Computed values

| formula | space group | case | theory | result |
|---|---|---|---|---|
| orthorhombic SrMg | Pmma | - | PET-OMAD-S (machine-learned potential) | highest zone-centre vibration of the computed cell 168.8 cm⁻¹ |
| tetragonal ordered ZnTe0.5Se0.5 | P-4m2 | - | GGA-PBEsol | highest zone-centre vibration of the computed cell 197.4 cm⁻¹; energy of mixing from ZnTe and ZnSe in the F-43m structure 22.93 meV/atom |
| orthorhombic AlGaCO | Pmm2 | - | AM05 | highest zone-centre vibration of the computed cell 801.3 cm⁻¹; energy of mixing from Al2CO and Ga2CO in the P-4m2 structure -10.73 meV/atom |
| monoclinic CrCuSe4 | P2/m | in the CrAuSe4 lattice | MACE-MPA-0 (machine-learned potential) | highest zone-centre vibration of the computed cell 216.7 cm⁻¹ |